monoclinic nickel(II) tungstate in P2/c
functional: r²SCAN+U
remark: without scattering by spins
lattice thermal conductivity along the a axis at 300 K from the Boltzmann transport equation with r2SCAN+U: 8.43 W m⁻¹ K⁻¹
lattice contribution to the thermal conductivity along b at 300 K (Peierls–Boltzmann equation, r2SCAN with a Hubbard U correction): 6.89 W m⁻¹ K⁻¹
lattice thermal conductivity along the c axis at 300 K (BTE, r2SCAN+U): 12.36 W m⁻¹ K⁻¹
phonon thermal conductivity κ<sub>ph</sub> in the direction where it is highest, from the Boltzmann equation with r2SCAN+U at 300 K: 12.36 W m⁻¹ K⁻¹
κ<sub>l</sub>,avg (300 K, isotopically pure, BTE, r²SCAN+U): 9.31 W m⁻¹ K⁻¹

orthorhombic In<sub>2</sub>Ba<sub>2</sub>Se<sub>5</sub> in Pbca
functional: r²SCAN+rVV10
magnetic moment: 0.00 Bohr magnetons per atom

orthorhombic silver(I) chromate in Pnma
functional: HSE06
calculated E<sub>g</sub> (direct): 2.49 eV

monoclinic BiLi<sub>5</sub>S<sub>4</sub> in P2/m
functional: HSE06
calculated E<sub>g</sub> (direct): 3.08 eV
mass density: 3.44 g/cm^3
energy relative to competing phases: 28 meV atom⁻¹

CuZn2AlSe4 in I-42m, (101) surface
functional: r2SCAN
surface energy γ: 0.51 J/m²

orthorhombic Sn<sub>2</sub>MgO<sub>5</sub> in Cmcm
functional: r²SCANh
static relative permittivity: 9.1

tetragonal Zr<sub>3</sub>GeO<sub>8</sub> in I-42m
functional: harmonic phonons in HSE06 (as a correction to r²SCAN's)
HSE06 mean phonon frequency ⟨ω⟩: 396 cm⁻¹
E<sub>ZPE</sub> from HSE06 phonons: 73.7 meV atom⁻¹
wavenumber of the softest cell-doubling phonon with the HSE06 hybrid functional (negative when imaginary): 44 cm⁻¹
upper limit of the phonon spectrum calculated with HSE06: 810 cm⁻¹
per-axis RMS thermal displacement of Zr atoms at 0 K from HSE06: 0.0327 Å
average Zr force constant calculated with the HSE06 hybrid functional: 352 N/m

orthorhombic Hf<sub>3</sub>CSb in Cmcm
functional: r2SCAN
phonon-limited resistivity at 300 K along the most conductive direction (r2SCAN): 23.56 μΩ·cm
resistivity anisotropy ρ<sub>max</sub>/ρ<sub>min</sub> (r2SCAN): 2.84
phonon contribution to the resistivity at 77 K (Ziman formula, r2SCAN meta-GGA): 6.09 μΩ·cm
temperature coefficient of the phonon-limited resistivity at 300 K in r2SCAN: 0.378 % per K
r2SCAN Drude scattering time τ at 300 K: 11.2 fs
r2SCAN plasma frequency: 3.42 eV